Within DFT-r2SCAN, a Zn atom (bonded to 5 O; 2.52 Å from the defect) at interstitial H (charge +1; as a hydroxyl; nearest metals Ga at 2.4 Å, Zn at 2.4 Å, Zn at 2.5 Å, Zn at 2.8 Å and Ga at 2.9 Å) in a-InGaZnO₄ (remark: such values missed their lab check; a learned potential made the glass) is found to have a ⁶⁷Zn quadrupole coupling constant (C_Q) of -21.7 MHz and an electric field gradient asymmetry parameter of 0.67.